Simulation summary

- NdSmO2(O2) (space group #8): DFT-HSE06 (remark: 4f levels left out) calculated smallest valence-to-conduction band separation at the same k-point 5.55 eV
- TbErI6 (space group #5): DFT-HSE06 (remark: 4f levels left out) calculated smallest valence-to-conduction band separation at the same k-point 3.55 eV, calculated E_gap with SO coupling 3.23 eV, calculated smallest direct gap including spin–orbit coupling (SOC) 3.41 eV
- Mg2Ga2SeS4 (space group #164): DFT-HSE06 calculated smallest valence-to-conduction band separation at the same k-point 1.34 eV, calculated E_gap with SO coupling 1.20 eV, calculated smallest direct gap including spin–orbit coupling (SOC) 1.20 eV
- MnSc2PuO8 (space group Cmmm): DFT-HSE06 calculated smallest valence-to-conduction band separation at the same k-point 2.04 eV